compound  symmetry  system  functional  remark  result
monoclinic hafnium(IV) oxide  -  F_{O}–C_{O} pair  r2SCAN  C_O–F_O(+7) has rearranged away from the named sites; C_O–F_O(+7) may not be converged; C_O–F_O(+5) may not be converged  (7+/5+) charge transition level above the VBM 1.05 eV
GaSb0.756As0.244  F-43m  random alloy  HSE06  -  Ec(L) − E_VBM 1.09 eV
w-aluminium nitride  -  H_{i}–Y_{Al} pair  r2SCAN  -  Eb (positive means attraction) for (Y_{Al}–H_{i})^• from Y_{Al}^× + H_{i}^• 0.79 eV; Eb (positive means attraction) for (Y_{Al}–H_{i})′ from Y_{Al}^× + H_{i}′ 0.45 eV
Cu2CdSnTe3Se  I-42m  substitutionally disordered alloy  r²SCAN+rVV10  -  E_form -0.28 eV per atom
BeCu2GeS4  I-42m  (001) facet, a half layer of Cu termination above 2 S, from the bulk band edges  HSE06  -  VBM depth below vacuum 5.03 eV
L12 IrMn3  -  (111) facet, IrMn3 termination above IrMn3  r2SCAN  -  vacuum work function 4.66 eV
Dy-Ni-Al compound Dy2Ni2Al  Immm  (011) facet, Dy termination above Ni  r2SCAN  -  isotropic surface stress f (tensile positive) 1.6 N/m
ordered ZnGe0.5Si0.5N2  I-4  V_{Si} center  r²SCAN with HSE06 band edges  further charges may be stable  ZPL for capture of a valence-band hole (initial charge state 0) 2.05 eV; Franck–Condon relaxation energy on hole trapping by the 0 charge state 0.62 eV; average phonon energy for hole capture in charge state 0 65 meV; lower bound on the HR factor for hole capture at charge 0 9.6; classical energy barrier for hole capture by multiphonon emission at charge 0 0.82 eV; emission peak energy for radiative hole capture in charge state 0 1.43 eV